Computed values

Q: What does r2SCAN give for MgMn2Pt9 (space group P4/mmm)?
A: The computed E_g^SOC is 0.00 eV.

Task: estimate the r2SCAN result for Ag4Au2Ga (space group P-1).
Answer: computed E_g^SOC 0.00 eV

Task: estimate the HSE06 result for the yttrium scandium antimonide Y3ScSb4 (space group Cmmm, no. 65).
Answer: computed E_g^SOC 0.00 eV

Q: What does r2SCAN give for the rhodium gold antimonide RhAuSb4 (space group P2_1/c, no. 14)?
A: The computed E_g^SOC is 0.00 eV.

Q: What does r2SCAN give for the Au-Zn-Al compound Au2ZnAl2 (space group Pmmn, no. 59)?
A: The computed E_g^SOC is 0.00 eV.

Task: estimate the r2SCAN result for Li7Pb2 (space group P-3m1).
Answer: computed E_g^SOC 0.00 eV

Q: What does r2SCAN give for the Hf-Ti-Mn compound HfTi2Mn9 (space group C2/m, no. 12)?
A: The computed E_g^SOC is 0.00 eV.

Q: What does r2SCAN give for Hf2Pd (space group I4/mmm)?
A: The computed E_g^SOC is 0.00 eV.